Simulation summary

Compound; Space group; Case; Theory; Remark; E_vac − EF [eV]
(010) Al₂Ti surface; Cmmm, no. 65; 6.1 Å thick film; r2SCAN; -; 4.34
Hf₂P₃I₃; Pm, no. 6; two-dimensional crystal, number of layers: 1; PBE; doubtful; 5.11
(100) TlCu₂Se₂ surface; I4/mmm, no. 139; 3.8 Å thick film; r2SCAN; -; 5.15
MoSi2-type Hf2Cu; I4/mmm; (001) surface, 11.2 Å film; PBE; -; 3.94